YAgS2 (R-3m)
functional: r²SCAN
volume: 21 Å³ per atom

AlNiGe2 (R-3m)
functional: r²SCAN
volume: 17 Å³ per atom

Cr2ZrO4 (I41/a)
functional: r²SCAN
remark: not an altermagnet
spin polarisation of a current along its best direction: 0.00 %
largest altermagnetic splitting: 0.00 eV
mean altermagnetic splitting: 0.000 eV

ZrLa2CaSe6 (C2/m)
functional: r²SCAN
density: 5.51 g/cm³
energy above competing phases: 74 meV/atom
cohesive energy: 5.14 eV/atom

UGd2O6 (P-3m1)
functional: r²SCAN
largest atomic moment: 6.86 μB
magnetisation: 0.00 T
lead of parallel spins over the best other order: -3 meV per magnetic atom

InCuCa2 (Pmmn)
functional: r²SCAN
magnetic moment: 0.0 μB per atom

BiRu2La5 (I4/mcm)
functional: r²SCAN
calculated band gap: 0.0 eV

WSnRaO6 (Pnma)
functional: r²SCAN
calculated least direct gap: 2.86 eV